DFT results

Compound & Symmetry & Functional & States at the Fermi level [per eV per atom] \\
\hline
Ti₃PdN & I4/mcm & r2SCAN & 0.52 \\
BaPt3Ge2 & C2/m & r2SCAN & 0.44 \\
GdPdTl & P6̄2m & r2SCAN & 0.54 \\
PtCuAl2 & Fm-3m & r2SCAN & 0.21 \\
Zn₃Al₅ & P1̄ & r2SCAN & 0.33 \\
ordered AuGa₀.₅Al₁.₅ & P4̄m2 & r2SCAN & 0.28 \\
IrTeSe₂ & P1 & r2SCAN & 0.030 \\
Pb₂AlSnS₅ & Cmc2₁ & r2SCAN & 0.27 \\
CaCoN3 & Pmma & r2SCAN & 0.27 \\
Zr₅Ru₆Ga & Immm & r2SCAN & 0.21 \\
NiIrPt₆ & I4/mmm & r2SCAN & 1.13 \\
Sr₂BiS₄ & Pbam & r2SCAN+rVV10 & 0.53 \\